TbRh2B2C [I4/mmm], (100) surface, 3.8 Å film by HSE06 (remark: doubtful) -> vacuum work function 4.09 eV
Nb₃O₁₀V [Pm, #6] by LDA -> theoretical band gap 1.87 eV
AsIn₃P₂ [Pmm2, #25], neutral V_P (site 1 of 3), 24 atoms per supercell, pure elements as reference by r2SCAN -> defect formation enthalpy ΔHf 2.78 eV
Ag₄Cu [P4/nmm, #129], (100) surface plane, film thickness 8.6 Å by HSE12 -> vacuum work function 4.12 eV
TiTcPtAl [F-43m] by SCAN -> theoretical largest energy gap near the Fermi level 0.442 eV, theoretical highest occupied to lowest unoccupied eigenvalue gap 0.442 eV
AgO₄PZn [I-4, #82] by LDA (remark: doubtful) -> reciprocal of the direction-averaged inverse hole effective mass 4.122 mₑ
PSZr [C2/m, #12], neutral Zrᵢ, 30 atoms/cell by r2SCAN -> maximum atomic displacement in the host lattice 0.371 Å
Co₂Ge₂La₂N [C2/m, #12], (010) surface plane, film thickness 3.9 Å by PBEsol -> theoretical band gap 0.00 eV
HfRhPtZn [I-4m2], neutral Pt vacancy, 32-atom cell by r2SCAN -> near-Fermi-level density of states (DOS, window half-width ≈ 0.4 eV) 0.335 states/eV per atom
In₄Ir₃Rh [I4/mmm, #139], (100) surface plane, film thickness 11.4 Å by mTASK (remark: doubtful) -> vacuum work function 4.40 eV
Ti5Ga2Sn [Fmmm], In substituting for Sn, 1 in 4 by HSE06 -> near-Fermi-level density of states (DOS, window half-width ≈ 0.4 eV) 0.671 states/eV per atom
Al₃Ta₂, thin film exposing the (100) face, thickness: approx. 9 Å by r2SCAN -> vacuum work function 4.26 eV
Pt4S2Se3Te3 [Cm] by r2SCAN+D3(BJ) -> ΔHf -0.41 eV atom⁻¹
Ag₂Zr [I4/mmm, #139] by HSE06 -> near-Fermi-level density of states (DOS, window half-width ≈ 0.4 eV) 0.380 states/eV per atom
O3-NaS₂Ti, (11-20) surface plane, film thickness 10.4 Å by r2SCAN -> specific surface energy 0.61 J/m²
AuFe₂Pt [P4/mmm, #123], (110) surface plane, film thickness 3.8 Å by rMS-RPBEl -> vacuum work function 4.73 eV